rutile (100) TiO₂/SnO₂ SL, 7 and 1 cation planes in turn, stress-free, space group P2, the ideal rutile cell's axes
functional: PBEsol
remark: not checked against measurements; the rutile cell can't hold a distortion that may lower it; functionals disagree on whether it's polar; undoped rutile TiO2 comes out much too soft
average polar displacement of Ti along a: 0.000 Å
average polar displacement of Ti along b: 0.000 Å
c component of the average Ti polar displacement: 0.066 Å